First-principles data

p(2×2) asymmetric-dimer reconstruction of clean Si(100), surface Si atom (bonded to 3 Si, and to Hf of the adsorbate; 0.1 Å below the adsorbate-free surface's top heavy atom; one of 2 alike) beside intact adsorbed HfCl4, 0.85 nm⁻² coverage / PBEsol ΔSCF on r2SCAN+rVV10 geometries (remark: its lab check passed, but had no case like this; at best metastable, as a reacted form is lower) / binding energy Eb of the silicon 2p3/2 level with respect to the vacuum level of the surface without adsorbates (calibrated to one measured line): 103.98 eV / Si 2p3/2 BE shift from the substrate signal: -0.36 eV
amorphous SiO2 with 4.1 Si-CH3 per nm², surface Si atom (bonded to 3 O, and to O of the adsorbate; 1.2 Å below the adsorbate-free surface's top heavy atom) beside reacted RuO4 (turned into CH3O4Ru (with CH3 from the slab, on Si)), coverage 0.69 per nm² / r2SCAN ΔSCF on r2SCAN+rVV10 geometries (remark: its lab check passed, but had no case like this; one small patch, and a learned potential made the glass; other products may be lower) / binding energy Eb of the silicon 2p3/2 level with respect to the vacuum level of the surface without adsorbates (calibrated to one measured line): 107.88 eV / Si 2p3/2 BE shift from the substrate signal: -0.20 eV / Si 2p3/2 CLS in the initial-state approximation, relative to the substrate peak: -0.15 eV / final-state contribution to the Si 2p3/2 core-level shift relative to the substrate peak: -0.05 eV